DFT results

According to a search for surface states (r2SCAN), Lu₂O₁₁Te₄ (No. 15) has a computed energy gap at the crystal face of 3.12 eV.